compound & symmetry & system & functional & remark & substitution energy [eV] \\
\hline
monoclinic CdAs$_4$ & P2$_1$/c & Ge-for-As substitution (4-fold site), site fraction 1/24 & PET-OMat-S (machine-learned potential) & - & 0.26 \\
eta-Ti$_4$Ni$_2$O & - & N-for-O substitution, site fraction 1/4 & DFT (PBEsol) & - & 1.46 \\
monoclinic potassium tantalum oxide (KTaO$_3$) & C2/m & Ge-for-Ta substitution, site fraction 1/6 & DFT (r2SCAN) & - & 7.03 \\
pyrite-type GeN$_2$ & - & Li-for-Ge substitution, site fraction 1/8 & DFT (PBEsol) & - & 1.89 \\
orthorhombic Ti$_2$WCuAl$_8$ & Amm2 & Ga-for-Al substitution (next to 8 Al, 1 Cu, 2 Ti and 1 W), site fraction 1/24 & DFT (PBEsol) & - & 0.02 \\
monoclinic Hf$_4$Zr$_3$N$_8$ & C2/m & W-for-Zr substitution (site 2 of 2), site fraction 1/6 & rev-vdW-DF2 & doubtful: it includes the strain energy of another functional's geometry & 3.54 \\
monoclinic WMo$_3$Se$_6$Te$_2$ & Cm & Br-for-Se substitution (site 6 of 6), site fraction 1/12 & SevenNet-0+D3(BJ) (machine-learned potential) & - & 0.37 \\
monoclinic Hf$_3$Ta$_4$NbC$_8$ & P2/m & P-for-C substitution (next to 3 Hf, 1 Nb and 2 Ta), site fraction 1/16 & DFT (PBEsol) & - & 1.58 \\
rock-salt cadmium(II) sulfide & - & As-for-Cd substitution, site fraction 1/27 & DFT (PBEsol) & doubtful & 0.86 \\
trigonal Sc$_3$Zn$_2$Ga & P-3m1 & Zr-for-Sc substitution (8-fold site), site fraction 1/18 & DFT (LDA) & doubtful: it includes the strain energy of another functional's geometry & 0.21 \\
PtCuAl6 & Pmmm & Cd substituting for Al (site 1 of 3), 1 in 24 & r²SCAN+D3(BJ)+SOC & doubtful & 0.83 \\
rhombohedral GeSi$_{11}$ & R3 & Al-for-Ge substitution, site fraction 1/4 & DFT (r2SCAN) & doubtful & 0.76 \\
tetragonal ScPd$_9$Ag$_2$ & P4/mmm & Cd-for-Ag substitution, site fraction 1/8 & hybrid DFT (HSE06) & doubtful: it includes the strain energy of another functional's geometry & -1.28 \\
LaAuSb & P63/mmc & Cd substituting for Sb, 1 in 12 & BLYP & doubtful: it includes the strain energy of another functional's geometry & 1.19 \\
tetragonal Rb$_2$CrH$_5$ & P4/mmm & Ni-for-Cr substitution, site fraction 1/4 & DFT (r2SCAN) & not the ground state & -0.03 \\
β-gallium(II) selenide & P6$_3$/mmc & Fe-for-Se substitution, site fraction 1/16 & optPBE-vdW & doubtful: it includes the strain energy of another functional's geometry & 3.94 \\
tetragonal Zr$_2$AuAl$_2$ & P4/mbm & Pd-for-Au substitution, site fraction 1/8 & DFT (PBEsol) & - & -0.21 \\
SrPdAgGe2 & I-4m2 & Zn substituting for Pd, 1 in 5 & SOGGA & doubtful: it includes the strain energy of another functional's geometry & 0.58 \\
Al6As5Sb & Pmm2 & Si substituting for Al (site 1 of 4), 1 in 12 & r²SCAN+rVV10 & doubtful & 1.99 \\
LiNbO3-type zinc metastannate & R3c & Nb-for-Zn substitution, site fraction 1/8 & r²SCAN-L & doubtful: it includes the strain energy of another functional's geometry & 0.12 \\
BaCu2Al3 & Cmcm & Zn substituting for Cu, 1 in 8 & AM05 & doubtful: it includes the strain energy of another functional's geometry & 0.28 \\
trigonal K$_4$Zr$_5$O$_{12}$ & P-3m1 & Ba-for-K substitution (site 2 of 2), site fraction 1/8 & PET-OMat-S (machine-learned potential) & - & -1.57 \\
monoclinic BiSbAs$_2$ & Pm & Sn-for-As substitution (next to 2 Bi and 4 Sb), site fraction 1/16 & hybrid DFT (HSE06) & doubtful: it includes the strain energy of another functional's geometry & 0.29 \\
Hg₁₀SSeTe₈ & P1, #1 & Sb substitutional on Te (Sb_Te) (site 7 of 8), 1/16 substitution & PET-OMat-S (machine-learned potential) & - & 0.82 \\
cubic strontium aluminum niobate (Sr$_2$AlNbO$_6$) & Fm-3m & Rh-for-Al substitution, site fraction 1/4 & DFT (PBEsol) & - & 5.98 \\
Ge & P-3m1 & Pd substituting for Ge, 1 in 36 & DFT (r2SCAN) & doubtful & 0.55 \\
BaMg6Zn4 & P-6m2 & Sn substituting for Zn (8-fold site), 1 in 12 & PET-MAD-S 1.6 (machine-learned potential) & - & -0.56 \\
tetragonal Pt$_2$CuAl & P4/mmm & Cd-for-Al substitution, site fraction 1/8 & DFT (PBEsol) & - & 1.93 \\
tetragonal WPt$_6$Cu & P4/mmm & Co-for-Pt substitution (next to 4 Cu and 8 Pt), site fraction 1/24 & DFT (r2SCAN) & doubtful & 0.26 \\
tetragonal Ti$_2$NbSn & P4/mmm & Hf-for-Ti substitution, site fraction 1/16 & hybrid DFT (HSE06) & - & 0.29 \\
Hf3Si2 & P4/mbm & Sn substituting for Si, 1 in 12 & DFT (r2SCAN) & - & 1.63 \\
tetragonal Ti$_3$Pd$_5$ & P4/mmm & Nb-for-Pd substitution (next to 9 Pd and 5 Ti), site fraction 1/20 & DFT (PBEsol) & - & 1.96 \\